Simulation summary

Q: What does DFT (PBE) give for platinum palladium nickel germanide (PtPdNi2Ge4) (Pm, #6) (uniaxial strain ∥ [001]: -1%)?
A: The longest distance from Ni to its first shell of neighbours is 2.949 Å and the mean transverse strain is 0.334 %.

Q: What does DFT (PBEsol) give for intermetallic Ag2NiSn (Pmmn, #59)?
A: The longest distance from Ni to its first shell of neighbours is 2.959 Å.

Task: estimate the DFT (PBEsol) result for Ni3Al4 (C2/m) (+1% uniaxial strain along [010]).
Answer: longest distance from Ni to its first shell of neighbours 2.502 Å and mean transverse strain -0.303 %

Q: What does DFT (PBE) give for cobalt nickel silicide (CoNiSi2) (P21, #4) (uniaxial strain ∥ [001]: +2%)?
A: The longest distance from Ni to its first shell of neighbours is 2.808 Å and the mean transverse strain is -0.642 %.

Q: What does DFT (PBEsol) give for cobalt nickel carbide (Co3NiC2) (Pm, #6) ((001) plane strained biaxially by +1.2%)?
A: The longest distance from Ni to its first shell of neighbours is 1.940 Å and the strain normal to the (001) plane is -1.445 %.

Q: What does DFT (PBE) give for platinum nickel silicide (PtNiSi2) (Pmn21, #31) (uniaxial strain ∥ [010]: +1.5%)?
A: The longest distance from Ni to its first shell of neighbours is 2.854 Å and the mean transverse strain is -0.537 %.

Task: estimate the DFT (PBE) result for orthorhombic nickel germanide (Pnma, #62) ((001) plane strained biaxially by +1%).
Answer: longest distance from Ni to its first shell of neighbours 2.815 Å and strain normal to the (001) plane -0.992 %

Task: estimate the DFT (PBEsol) result for ruthenium cobalt nickel silicide (RuCoNiSi6) (Imm2, #44) (at 16 gigapascals).
Answer: longest distance from Ni to its first shell of neighbours 2.289 Å and change in volume -7.052 %

Task: estimate the r2SCAN meta-GGA result for Ni3GeSi2 (Pm) (-2% uniaxial strain along [001]).
Answer: longest distance from Ni to its first shell of neighbours 2.747 Å and mean transverse strain 1.060 %

Q: What does DFT (PBEsol) give for intermetallic MnCoNi2 (Pmmm, #47)?
A: The longest distance from Ni to its first shell of neighbours is 2.523 Å.

Task: estimate the DFT (PBE) result for intermetallic CoNi7Al8 (Pmmm, #47) ((001) plane strained biaxially by -0.5%).
Answer: longest distance from Ni to its first shell of neighbours 2.507 Å and strain normal to the (001) plane 0.694 %

Q: What does DFT (PBE) give for cobalt nickel silicide (CoNi4Si10) (Immm, #71)?
A: The longest distance from Ni to its first shell of neighbours is 2.368 Å.

Q: What does DFT (PBEsol) give for intermetallic Ni3Sn4 (C2/m, #12) ((100) plane strained biaxially by -1%)?
A: The longest distance from Ni to its first shell of neighbours is 2.753 Å and the strain normal to the (100) plane is 0.993 %.

Task: estimate the DFT (PBEsol) result for intermetallic Ni2AuSn (Cmcm, #63) ((001) plane strained biaxially by -1.2%).
Answer: longest distance from Ni to its first shell of neighbours 2.829 Å and strain normal to the (001) plane 1.244 %

Task: estimate the r2SCAN meta-GGA result for platinum palladium nickel silicide (Pt4Pd3NiSi8) (Pm, #6) ((001) plane strained biaxially by +1%).
Answer: longest distance from Ni to its first shell of neighbours 2.918 Å and strain normal to the (001) plane -0.828 %

Task: estimate the DFT (PBE) result for manganese nickel tin germanide (Mn5NiSnGe) (Amm2, #38) (uniaxial strain ∥ [001]: -1.5%).
Answer: longest distance from Ni to its first shell of neighbours 2.770 Å and mean transverse strain 0.433 %

Q: What does DFT (PBEsol) give for intermetallic Fe3Co3Pd2Ni4 (Cm, #8) (uniaxial strain ∥ [100]: +3.6%)?
A: The longest distance from Ni to its first shell of neighbours is 2.651 Å and the mean transverse strain is -1.044 %.

Q: What does DFT (PBEsol) give for Ni2Si (dinickel silicide) (Pnma, #62) (uniaxial strain ∥ [001]: +1%)?
A: The longest distance from Ni to its first shell of neighbours is 2.689 Å and the mean transverse strain is -0.353 %.

Q: What does r2SCAN meta-GGA give for MnP-type NiSi (Pnma) (-1.5% biaxial strain in the (001) plane)?
A: The longest distance from Ni to its first shell of neighbours is 2.698 Å and the strain normal to the (001) plane is 1.315 %.

Task: estimate the DFT (PBE) result for intermetallic Pt5Ni3 (Cmm2, #35) ((100) plane strained biaxially by +2%).
Answer: longest distance from Ni to its first shell of neighbours 2.913 Å and strain normal to the (100) plane -1.518 %

Q: What does DFT (PBEsol) give for intermetallic FePtNi2 (Pmmm, #47)?
A: The longest distance from Ni to its first shell of neighbours is 2.774 Å.

Task: estimate the r2SCAN meta-GGA result for ruthenium nickel germanide (RuNiGe2) (Pmn21, #31) ((010) plane strained biaxially by -3%).
Answer: longest distance from Ni to its first shell of neighbours 2.548 Å and strain normal to the (010) plane 3.165 %

Task: estimate the DFT (PBE) result for intermetallic MnFe3Co2Ni2 (Fmmm, #69) ((001) plane strained biaxially by +1%).
Answer: longest distance from Ni to its first shell of neighbours 3.113 Å and strain normal to the (001) plane -0.949 %

Task: estimate the DFT (PBE) result for ordered Ni2Ge0.25Si0.75 (Pm, #6) (uniaxial strain ∥ [001]: -1.2%).
Answer: longest distance from Ni to its first shell of neighbours 2.867 Å and mean transverse strain 0.514 %